We ran PBEsol on HfPb5C3Ge3 [P3m1] and found that its lattice parameter a is 3.569 Å, its unit cell dimension c is 24.16 Å, its mass per unit volume is 9.149 g/cc, its average distance from each atom to its closest neighbor is 2.482 Å, its distance from lead to the closest atom in its first coordination shell is 2.232 Å and its d_max from Pb to its first coordination shell is 3.044 Å.